Calculated properties

aqueous oxidation of the Si-Si bond of SiH(OSiH3)(SiH3)-SiH3 (a cluster model of silicon's native oxide) by peracetic acid, 3 additional explicit water molecules, 1 M etchant, stepwise oxidation
functional: PBE0-D3(BJ)/SMD//B3LYP-D4
remark: this method missed its lab check
Gibbs energy barrier at 25 °C (largest rise from the reactants or any minimum reached first): 78.2 kJ/mol
log10 of the Eyring rate per bond in s⁻¹ (25 °C, 1 mol/L of etchant): -0.9

the aqueous cleavage of the Sb-O bond of Sb(OH)2-OSb(OH)2 (a cluster model of the native oxide of a III-V compound of Sb) by HF with H3O⁺, 3 further explicit waters, etchant at 1 mol/L, its parts already together, associative path
functional: ωB97M-V/C-PCM//B3LYP-D4
remark: this method missed its lab check; rough, as its top isn't a saddle
Gibbs energy barrier at 25 °C (largest rise from the reactants or any minimum reached first): 47.7 kJ/mol
log10 of the Eyring rate per bond in s⁻¹ (25 °C, 1 mol/L of preassociated etchant): 4.4

the aqueous cleavage of the Si-O bond of Si(CH3)3-OSiH3 (a cluster model of a low-k organosilicate) by water (helped by NH4⁺), 3 further explicit waters, etchant at 1 mol/L, direct path with no adduct
functional: ωB97M-V/C-PCM//B3LYP-D4
remark: this method missed its lab check
Gibbs energy barrier at 25 °C (largest rise from the reactants or any minimum reached first): 124.9 kJ/mol
log10 of the Eyring rate per bond in s⁻¹ (25 °C, 1 mol/L of etchant): -9.1

Ge–Si bond cleavage in GeH₂(SiH₃)-SiH₃ (SiGe cluster model) by OH⁻ and N(CH₃)₄⁺ in aqueous solution, adduct-free direct pathway, 1 M etchant as a preformed complex, 3 added explicit waters
functional: ωB97M-V/SMD//B3LYP-D4
remark: this method missed its lab check; ωB97M-V's barriers for Ge and SiGe are far above those from measured etch rates
Gibbs energy barrier at 25 °C (largest rise from the reactants or any minimum reached first): 115.1 kJ/mol
log10 of the Eyring rate per bond in s⁻¹ (25 °C, 1 mol/L of preassociated etchant): -7.4

aqueous cleavage of the Sb-O bond of Sb(OH)2-OSb(OH)2 (a cluster model of the native oxide of a III-V compound of Sb) by F⁻, 3 extra explicit H2O, [etchant] = 1 M, associative alternative to the lowest pathway found
functional: ωB97M-V/SMD//B3LYP-D4
remark: this method missed its lab check; rough, as a constrained structure stands in for a saddle
Gibbs energy barrier at 25 °C (largest rise from the reactants or any minimum reached first): 70.9 kJ/mol

the aqueous oxidation of the Si-Si bond of Si(OH)3-SiH3 (a cluster model of silicon) by H2O2, 3 further explicit waters, etchant at 1 mol/L, multistep oxidation
functional: ωB97M-V/C-PCM//B3LYP-D4
remark: this method missed its lab check
Gibbs energy barrier at 25 °C (largest rise from the reactants or any minimum reached first): 99.8 kJ/mol
log10 of the Eyring rate per bond in s⁻¹ (25 °C, 1 mol/L of etchant): -4.7

the aqueous oxidation of the Ge-Ge bond of Ge(GeH3)2F-GeH3 (a cluster model of germanium) by H2O2, 3 further explicit waters, etchant at 1 mol/L, multistep oxidation
functional: r²SCAN-D4/SMD//B3LYP-D4
remark: this method missed its lab check; ωB97M-V's barriers for Ge and SiGe are far above those from measured etch rates
Gibbs energy barrier at 25 °C (largest rise from the reactants or any minimum reached first): 88.5 kJ/mol
log10 of the Eyring rate per bond in s⁻¹ (25 °C, 1 mol/L of etchant): -2.7

aqueous-phase HF₂⁻ attack cleaving the Ti–N linkage of the Ti(OH)₃-NHTi(OH)₃ cluster representing an oxidized titanium nitride surface, extra explicit waters: 3, etchant: 1 M, path: new group binds to the metal first
functional: ωB97M-V/SMD//B3LYP-D4
remark: this method missed its lab check; the metal has fewer neighbors than in many solids, so may react far more easily than its film; the metal may hold too few waters; ωB97M-V's barriers on metals are below measured ones; forms with a further bridge, which can be much lower, were left out
Gibbs energy barrier at 25 °C (largest rise from the reactants or any minimum reached first): 38.3 kJ/mol
log10 of the Eyring rate per bond in s⁻¹ (25 °C, 1 mol/L of etchant): 6.1

the aqueous cleavage of the Si-H bond of Si(GeH3)2(OH)-H (a cluster model of SiGe) by F⁻, 3 further explicit waters, etchant at 1 mol/L, an alternative to the lowest path found, associative path
functional: ωB97M-V/C-PCM//B3LYP-D4
remark: this method missed its lab check
Gibbs energy barrier at 25 °C (largest rise from the reactants or any minimum reached first): 77.1 kJ/mol

Si-O bond breaking by H₃PO₄(aq) in SiO₂ modeled as a SiF₃-OSi(OH)F₂ cluster, 3 additional explicit water molecules, 1 M etchant, associative mechanism
functional: PBE0-D3(BJ)/SMD//B3LYP-D4
remark: this method missed its lab check
Gibbs energy barrier at 25 °C (largest rise from the reactants or any minimum reached first): 52.5 kJ/mol
log10 of the Eyring rate per bond in s⁻¹ (25 °C, 1 mol/L of etchant): 3.6

aqueous cleavage of the Ge-O bond of Ge(GeH3)3-OH (a cluster model of germanium) by F⁻, 3 additional explicit water molecules, 1 M etchant, associative mechanism
functional: r²SCAN-D4/SMD//B3LYP-D4
remark: this method missed its lab check
Gibbs energy barrier at 25 °C (largest rise from the reactants or any minimum reached first): 67.4 kJ/mol
log10 of the Eyring rate per bond in s⁻¹ (25 °C, 1 mol/L of etchant): 1.0

Ge–Si bond oxidation in Ge(SiH₃)(OH)₂-SiH₃ (SiGe cluster model) by aqueous H₂O₂, 3 additional explicit water molecules, 1 M etchant, stepwise oxidation
functional: PBE0-D3(BJ)/SMD//B3LYP-D4
remark: this method missed its lab check; ωB97M-V's barriers for Ge and SiGe are far above those from measured etch rates
Gibbs energy barrier at 25 °C (largest rise from the reactants or any minimum reached first): 79.8 kJ/mol
log10 of the Eyring rate per bond in s⁻¹ (25 °C, 1 mol/L of etchant): -1.2

wet-etch step in which aqueous HF cleaves the Ge-Ge bond of the Ge(GeH₃)(SiH₃)(OH)-GeH₃ cluster representing SiGe, 3 more waters included explicitly, 1 mol dm⁻³ etchant, proceeds directly with no adduct
functional: ωB97M-V/SMD//B3LYP-D4
remark: this method missed its lab check; ωB97M-V's barriers for Ge and SiGe are far above those from measured etch rates
Gibbs energy barrier at 25 °C (largest rise from the reactants or any minimum reached first): 131.5 kJ/mol
log10 of the Eyring rate per bond in s⁻¹ (25 °C, 1 mol/L of etchant): -10.3
log10 of the second-order Eyring rate constant per bond in L mol⁻¹ s⁻¹ (25 °C, dilute limit): -10.3

aqueous oxidation of the Si-H bond of Si-H on the dimer of a nine-atom cage cut from Si(100) and capped with H (a cluster model of silicon) by H2O2, 3 additional H2O treated explicitly, etchant at 1 mol dm⁻³, oxidation in one elementary step as an alternative to the lowest route found
functional: r²SCAN-D4/SMD//B3LYP-D4
remark: this method missed its lab check
Gibbs energy barrier at 25 °C (largest rise from the reactants or any minimum reached first): 94.3 kJ/mol

water-induced Si-C bond scission in the Si(OH)F₂-CH₂SiH₃ cluster model of SiC or SiCO in aqueous solution, associative reaction in pure water with 3 more waters included explicitly, alternative to the lowest route found
functional: LC-ωPBE-D3(BJ)/SMD//B3LYP-D4
remark: this method missed its lab check
Gibbs energy barrier at 25 °C (largest rise from the reactants or any minimum reached first): 160.6 kJ/mol

cleavage of the Si–H bond in Si(OH)₃-H by aqueous HF, 3 additional explicit water molecules, 1 M etchant, associative mechanism
functional: ωB97M-V/C-PCM//B3LYP-D4
remark: this method missed its lab check
Gibbs energy barrier at 25 °C (largest rise from the reactants or any minimum reached first): 77.9 kJ/mol
log10 of the Eyring rate per bond in s⁻¹ (25 °C, 1 mol/L of etchant): -0.9

aqueous-phase Si–F scission of Si(OH)F₂-F by the OH⁻ ion, 3 extra explicit H2O, [etchant] = 1 M, associative alternative to the lowest pathway found
functional: r²SCAN-D4/SMD//B3LYP-D4
remark: this method missed its lab check
Gibbs energy barrier at 25 °C (largest rise from the reactants or any minimum reached first): 42.3 kJ/mol

Nb-N scission by H₃PO₄ at an oxidized Nb nitride surface (aqueous, cluster model NbO(OH)₂-NHNbO(OH)₂), 3 additional explicit water molecules, 1 M etchant, alternative to the lowest pathway found, incoming group binds to the metal first
functional: LC-ωPBE-D3(BJ)/SMD//B3LYP-D4
remark: this method missed its lab check; the metal has fewer neighbors than in many solids, so may react far more easily than its film; the metal may hold too few waters; ωB97M-V's barriers on metals are below measured ones; forms with a further bridge, which can be much lower, were left out
Gibbs energy barrier at 25 °C (largest rise from the reactants or any minimum reached first): 40.8 kJ/mol

neutral Si–Ge bond hydrolysis in SiH₂(OH)–Ge(SiH₃)₃ (SiGe cluster model) in water, +3 explicit H2O, pure H2O, direct, no adduct, not the lowest path found
functional: ωB97M-V/C-PCM//B3LYP-D4
remark: this method missed its lab check; ωB97M-V's barriers for Ge and SiGe are far above those from measured etch rates
Gibbs energy barrier at 25 °C (largest rise from the reactants or any minimum reached first): 68.7 kJ/mol

aqueous Si(OSiH₃)₂F-OSiH₃ + HF₂⁻ reaction (Si–O cleavage, SiO₂ cluster model), 3 extra explicit H2O, [etchant] = 1 M, associative alternative to the lowest pathway found
functional: PBE0-D3(BJ)/SMD//B3LYP-D4
remark: this method missed its lab check
Gibbs energy barrier at 25 °C (largest rise from the reactants or any minimum reached first): 51.6 kJ/mol

aqueous cleavage of the Si-O bond of Si(OPO(OH)2)(OSiH3)2-OSiH3 (a cluster model of SiO2) by F⁻, 3 additional explicit water molecules, 1 M etchant, associative mechanism
functional: r²SCAN-D4/SMD//B3LYP-D4
remark: this method missed its lab check
Gibbs energy barrier at 25 °C (largest rise from the reactants or any minimum reached first): 19.2 kJ/mol
log10 of the Eyring rate per bond in s⁻¹ (25 °C, 1 mol/L of etchant): 9.4

the aqueous cleavage of the Sn-N bond of Sn(OH)3-NHSn(OH)3 (a cluster model of the oxidised surface of a nitride of Sn) by F⁻, 3 further explicit waters, etchant at 1 mol/L, a path on which the metal first binds the new group
functional: PBE0-D3(BJ)/SMD//B3LYP-D4
remark: this method missed its lab check; the metal has fewer neighbors than in many solids, so may react far more easily than its film; the metal may hold too few waters; ωB97M-V's barriers on metals are below measured ones; forms with a further bridge, which can be much lower, were left out
Gibbs energy barrier at 25 °C (largest rise from the reactants or any minimum reached first): 66.3 kJ/mol
log10 of the Eyring rate per bond in s⁻¹ (25 °C, 1 mol/L of etchant): 1.2

the aqueous cleavage of the Si-Cl bond of SiCl(OH)2-Cl by HF2⁻, 3 further explicit waters, etchant at 1 mol/L, associative path
functional: LC-ωPBE-D3(BJ)/SMD//B3LYP-D4
remark: this method missed its lab check
Gibbs energy barrier at 25 °C (largest rise from the reactants or any minimum reached first): 40.0 kJ/mol
log10 of the Eyring rate per bond in s⁻¹ (25 °C, 1 mol/L of etchant): 5.8

the aqueous oxidation of the Ge-Ge bond of Ge(OH)3-GeH3 (a cluster model of germanium) by H2O2, 3 further explicit waters, etchant at 1 mol/L, multistep oxidation
functional: ωB97M-V/C-PCM//B3LYP-D4
remark: this method missed its lab check; ωB97M-V's barriers for Ge and SiGe are far above those from measured etch rates
Gibbs energy barrier at 25 °C (largest rise from the reactants or any minimum reached first): 111.4 kJ/mol
log10 of the Eyring rate per bond in s⁻¹ (25 °C, 1 mol/L of etchant): -6.7

water-induced Si–C bond rupture facilitated by aqueous NH₃ in the organosilicate low-k model compound Si(OSiH₃)₃-CH₃, 3 additional explicit water molecules, 1 M etchant, associative mechanism
functional: ωB97M-V/SMD//B3LYP-D4
remark: this method missed its lab check
Gibbs energy barrier at 25 °C (largest rise from the reactants or any minimum reached first): 169.9 kJ/mol
log10 of the Eyring rate per bond in s⁻¹ (25 °C, 1 mol/L of etchant): -17.0
log10 of the second-order Eyring rate constant per bond in L mol⁻¹ s⁻¹ (25 °C, dilute limit): -17.0

aqueous cleavage of the Si-O bond of Si(CH3)3-OSi(OH)3 (a cluster model of a silylated oxide or low-k film) by H3PO4 with H3O⁺, adduct-free direct pathway, 1 M etchant as a preformed complex, 3 added explicit waters
functional: ωB97M-V/SMD//B3LYP-D4
remark: this method missed its lab check
Gibbs energy barrier at 25 °C (largest rise from the reactants or any minimum reached first): 92.3 kJ/mol
log10 of the Eyring rate per bond in s⁻¹ (25 °C, 1 mol/L of preassociated etchant): -3.4

Si-Si bond cleavage in Si(OH)₃-SiH₃ (a cluster model of silicon) by HF₂⁻ in aqueous solution, 4 additional explicit water molecules, 1 M etchant, associative mechanism
functional: ωB97M-V/SMD//B3LYP-D4
remark: this method missed its lab check
Gibbs energy barrier at 25 °C (largest rise from the reactants or any minimum reached first): 49.7 kJ/mol
log10 of the Eyring rate per bond in s⁻¹ (25 °C, 1 mol/L of etchant): 4.1
log10 of the second-order Eyring rate constant per bond in L mol⁻¹ s⁻¹ (25 °C, dilute limit): 4.1

aqueous-phase Si–C scission by HF in the Si(OH)₃-CH₂SiH₃ cluster model of SiC or SiCO, 4 extra explicit H2O, [etchant] = 1 M, dissociative mechanism
functional: ωB97M-V/SMD//B3LYP-D4
remark: this method missed its lab check
Gibbs energy barrier at 25 °C (largest rise from the reactants or any minimum reached first): 160.2 kJ/mol
log10 of the Eyring rate per bond in s⁻¹ (25 °C, 1 mol/L of etchant): -15.3
log10 of the second-order Eyring rate constant per bond in L mol⁻¹ s⁻¹ (25 °C, dilute limit): -15.3

aqueous cleavage of the Hf-O bond of Hf(OH)3-OTi(OH)3 (a cluster model of doped or mixed HfO2) by HCl, reactants plus 3 explicit H2O, preformed etchant complex conc. 1 M, incoming group attaches to the metal first
functional: LC-ωPBE-D3(BJ)/SMD//B3LYP-D4
remark: this method missed its lab check; the metal has fewer neighbors than in many solids, so may react far more easily than its film; the metal may hold too few waters; ωB97M-V's barriers on metals are below measured ones; forms with a further bridge, which can be much lower, were left out
Gibbs energy barrier at 25 °C (largest rise from the reactants or any minimum reached first): 78.1 kJ/mol
log10 of the Eyring rate per bond in s⁻¹ (25 °C, 1 mol/L of preassociated etchant): -0.9

the aqueous cleavage of the Ge-H bond of GeH(GeH3)F-H (a cluster model of germanium) by HF2⁻, 3 further explicit waters, etchant at 1 mol/L, an alternative to the lowest path found, associative path
functional: LC-ωPBE-D3(BJ)/SMD//B3LYP-D4
remark: this method missed its lab check; rough, as a constrained structure stands in for a saddle; ωB97M-V's barriers for Ge and SiGe are far above those from measured etch rates
Gibbs energy barrier at 25 °C (largest rise from the reactants or any minimum reached first): 133.2 kJ/mol

hydrolysis of the B-O bond in B(OH)F-OSi(OH)₃ (a borosilicate glass cluster model) by water in aqueous solution, associative route in pure H₂O, 3 explicit waters in addition to the reactants
functional: PBE0-D3(BJ)/SMD//B3LYP-D4
remark: this method missed its lab check
Gibbs energy barrier at 25 °C (largest rise from the reactants or any minimum reached first): 31.4 kJ/mol
log10 of the Eyring rate per bond in s⁻¹ (25 °C, in pure water): 7.3

silicon–hydrogen bond cleavage by the HF₂⁻ ion in water for silicon modeled as a Si(SiH₃)(OH)₂-H cluster, 3 additional explicit water molecules, 1 M etchant, associative mechanism
functional: r²SCAN-D4/SMD//B3LYP-D4
remark: this method missed its lab check
Gibbs energy barrier at 25 °C (largest rise from the reactants or any minimum reached first): 42.8 kJ/mol
log10 of the Eyring rate per bond in s⁻¹ (25 °C, 1 mol/L of etchant): 5.3